Simulation summary

[SCAN+rVV10] Ru3ZrSi2 (P-3m1): heat of formation = -0.79 eV/atom
[MS0] TiPSe (Immm): heat of formation = -0.99 eV/atom
[PET-OMAD-S (machine-learned potential)] Ca2SeH2 (I4/mmm): heat of formation = -1.16 eV/atom
[DFT (r2SCAN)] Ga2SbN2As (P3m1): heat of formation = 0.21 eV/atom
[DFT-PBEsol] Ba2ZrPdO6 (Fm-3m): heat of formation = -2.52 eV/atom
[PET-MAD-S 1.6+D3(BJ) (machine-learned potential)] AuPS2 (Pm): heat of formation = -0.20 eV/atom
[SevenNet-0 (machine-learned potential)] NaTlIn2Cl4 (P2/m): heat of formation = -1.17 eV/atom
[DFT (r2SCAN)] Ga5As4Sb (Imm2): heat of formation = -0.40 eV/atom
[DFT (r2SCAN)] Ga6AsSb5 (Pmm2): heat of formation = -0.25 eV/atom
[rSCAN] NbPdAl (P63/mmc): heat of formation = -0.51 eV/atom
[DFT-PBEsol] Hf2C (P-31m): heat of formation = -0.60 eV/atom
[r²SCAN+rVV10] ZrSn2S6 (R-3) (remark: doubtful: it includes the strain energy of another functional's geometry): heat of formation = -0.95 eV/atom
[revTPSS] BaPd2Sb (R-3m): heat of formation = -0.73 eV/atom
[PBEsol+D3(BJ)] Li2HgSiSe4 (I-42m): heat of formation = -0.68 eV/atom
[optB88-vdW] Pt2PdAl (P4/mbm): heat of formation = -0.67 eV/atom
[DFT (r2SCAN)] Eu2AgMg (Amm2) (remark: doubtful: it relaxed to a cell whose proportions differ from the given one's by over 8%): heat of formation = -0.16 eV/atom